DFT results

With PBEsol on HSE06 geometries, we obtain for a vacancy of N next to interstitial H in wurtzite GaN (space group P63mc) (charge +1, spin 1/2, about Cs symmetry, nucleus: Ga with 1 H at 1.79 Å and 3 N at 1.90 to 1.93 Å, 3.43 Å from the atom with the most spin) (remark: this charge is never the stable one) a quadrupole coupling eQVzz/h of ⁶⁹Ga of 52.7 MHz and a net spin on the atom (in its Voronoi cell) of 0.012 electrons.
Calculations on a C-on-O substitution (C$_{\mathrm{O}}$) in β-gallium oxide (space group C2/m) (charge +1, spin 1/2, on the O site with 3 Ga at a mean 1.87 Å, about Cs symmetry, nucleus: Ga with 5 O at 1.91 to 2.10 Å and 1 C at 2.27 Å, 2.27 Å from the atom with the most spin) with r²SCAN on HSE06 geometries (remark: this charge is never the stable one; the sign means little, as η is near 1) yield a quadrupole coupling eQVzz/h of ⁶⁹Ga of 11.0 MHz.
With PBEsol on HSE06 geometries, we obtain for an Ir-on-Ga substitution (Ir$_{\mathrm{Ga}}$) in IGZO (InGaZnO$_4$) (space group P2/m) (Ga and Zn ordered in rows, charge +1, spin 1/2, about Cs symmetry, nucleus: Ga with 5 O at 1.85 to 2.20 Å, 3.43 Å from the atom with the most spin, mean of 2 alike) a quadrupole coupling eQVzz/h of ⁶⁹Ga of -13.0 MHz and a net spin on the atom (in its Voronoi cell) of 0.014 electrons.